| crystal | symmetry | case | functional | shortest Cl-Ti interatomic distance [Å] | shortest Cl-Si interatomic distance [Å] | distance from Cl to the nearest ideal Si lattice site (vacant) [Å] |
|---|---|---|---|---|---|---|
| Si3Ti5 | P63/mcm, no. 193 | bound Cl–vacancy pair, with the vacancy on the Si site,, Cl adjacent to 9 Ti and 2 Si | r2SCAN meta-GGA | 2.51 | 3.18 | 0.12 |